DFT results

MgO₈P₂Ti (C2/m) by r2SCAN meta-GGA → Mg-site bond length averaged over the 6 nearest neighbours 2.135 Å
MgPbSe₆Sn₄ (C2/m) by r2SCAN meta-GGA → Mg-site bond length averaged over the 6 nearest neighbours 2.812 Å
ordered Zn₀.₂Mg₀.₈Se₀.₄Te₀.₆ (C2/m) by r2SCAN meta-GGA → Mg-site bond length averaged over the 6 nearest neighbours 2.901 Å
Mg2IrO4 (P2/m) by r2SCAN meta-GGA → Mg-site bond length averaged over the 6 nearest neighbours 2.094 Å